HSE06 run on CH₇ClCuN₂O₆ [Pnma] finished: maximum absolute local magnetic moment on Cu (atomic-sphere integration) = 0.73 μB
HSE06 run on AgCuNiF₆ [P3̄1c] finished: maximum absolute local magnetic moment on Ni (atomic-sphere integration) = 1.77 μB, maximum absolute local magnetic moment on Cu (atomic-sphere integration) = 1.19 μB, maximum absolute local magnetic moment on F (atomic-sphere integration) = 0.14 μB
HSE06 run on LiMn₅Cl₁₂ [C2/m] finished: maximum absolute local magnetic moment on Mn (atomic-sphere integration) = 4.49 μB
HSE06 run on AcPtGeO₆ [P312] finished: maximum absolute local magnetic moment on Pt (atomic-sphere integration) = 0.35 μB, maximum absolute local magnetic moment on O (atomic-sphere integration) = 0.19 μB